Computed values

InGaO3 (indium gallium oxide) (R3c, rhombohedral) by DFT (LDA) (remark: doubtful: it includes the strain energy of another functional's geometry) -> formation energy from the elements -2.01 eV per atom
CrMn5GaGe (chromium manganese gallium germanide) (Amm2, orthorhombic) by SCAN (remark: doubtful: it includes the strain energy of another functional's geometry) -> formation energy from the elements -0.03 eV per atom
ReSnS3Se (P3m1, trigonal) by r2SCAN+D3(BJ) -> formation energy from the elements -0.24 eV per atom
low-temperature monoclinic BaBiO3 (P21/c) by MACE-MPA-0 (machine-learned potential) -> formation energy from the elements -1.98 eV per atom
V2MoN3 (vanadium molybdenum nitride) (Immm, orthorhombic) by DFT-r2SCAN (remark: doubtful: it includes the strain energy of another functional's geometry) -> formation energy from the elements -0.80 eV per atom
CaZn3O4 (calcium zinc oxide) (Amm2, orthorhombic) by DFT-r2SCAN -> formation energy from the elements -1.93 eV per atom
Mg2TiSiO6 (R3) by r2SCAN+rVV10 -> formation energy from the elements -3.17 eV per atom
Ge2SbGaTe5 (P3m1, trigonal) by PET-MAD-S 1.6 (machine-learned potential) (remark: doubtful: it includes the strain energy of another functional's geometry) -> formation energy from the elements -0.11 eV per atom
EuB2ZrO6 (R-3c) by PBE+U -> formation energy from the elements -3.35 eV per atom
VMnNP (Cc, monoclinic) by DFT-r2SCAN (remark: doubtful: it includes the strain energy of another functional's geometry) -> formation energy from the elements -0.48 eV per atom
Cs2SnCdCl6 (cesium tin cadmium chloride) (P4/mmm, tetragonal) by DFT (LDA) -> formation energy from the elements -1.65 eV per atom
ReNiP (rhenium nickel phosphide) (P-62m, hexagonal) by PET-OMat-S (machine-learned potential) -> formation energy from the elements -0.28 eV per atom
Zr3CoNi4Si4 (zirconium cobalt nickel silicide) (Pm, monoclinic) by DFT-PBE (remark: doubtful: it includes the strain energy of another functional's geometry) -> formation energy from the elements -0.74 eV per atom
InGaAlN3 (indium gallium aluminum nitride) (Cc, monoclinic) by DFT (LDA) (remark: doubtful: it includes the strain energy of another functional's geometry) -> formation energy from the elements -0.85 eV per atom
PdSeS (Pca21) by PET-OMAD-S (machine-learned potential) (remark: doubtful: it includes the strain energy of another functional's geometry) -> formation energy from the elements -0.29 eV per atom
CaSrTi2O6 (calcium strontium titanium oxide) (Amm2, orthorhombic) by DFT-PBE -> formation energy from the elements -3.13 eV per atom
CdZnO2 (P3m1) by DFT-PBE -> formation energy from the elements -1.18 eV per atom
TiMo2 (I4/mmm) by DFT-PBE -> formation energy from the elements -0.15 eV per atom
TiPbO2S (P4/mmm, tetragonal) by DFT-PBE -> formation energy from the elements -1.72 eV per atom
Sr2HfSnO6 (strontium hafnium tin oxide) (I4/m, tetragonal) by DFT-r2SCAN -> formation energy from the elements -3.08 eV per atom
ScLiN2I2 (P21/c, monoclinic) by DFT-PBEsol -> formation energy from the elements -0.87 eV per atom
TiWTa2 (C2/m), C2/m order with 67% unlike pairs by PET-OMAD-S (machine-learned potential) -> formation energy from the elements 0.01 eV per atom
YSc2InN4 (P4mm) by DFT-PBE -> formation energy from the elements -1.27 eV per atom
HgZnO2 (P3m1) by DFT-r2SCAN -> formation energy from the elements -0.88 eV per atom
cubic lead hafnium oxide, relaxed from Pmmm by DFT-PBEsol -> formation energy from the elements -2.63 eV per atom
CdMg3O4 (cadmium magnesium oxide) (P3m1, trigonal) by AM05 -> formation energy from the elements -2.26 eV per atom
Al3Ga5P4As4 (Cm, monoclinic) by DFT-PBEsol -> formation energy from the elements -0.41 eV per atom
K2TaNbO6 (potassium tantalum niobium oxide) (P4/mmm, tetragonal) by DFT-PBE -> formation energy from the elements -2.61 eV per atom
Bi2RuAlO6 (bismuth ruthenium aluminum oxide) (P4/mmm, tetragonal) by DFT-PBE -> formation energy from the elements -1.35 eV per atom
Co4GeSi (Pmn21) by AM05 (remark: doubtful: it includes the strain energy of another functional's geometry) -> formation energy from the elements -0.40 eV per atom
tetragonal La-4310 by PBE+U -> formation energy from the elements -2.72 eV per atom
CdSn2ZnO4 (cadmium tin zinc oxide) (P4mm, tetragonal) by PBE+D3(BJ) -> formation energy from the elements -1.07 eV per atom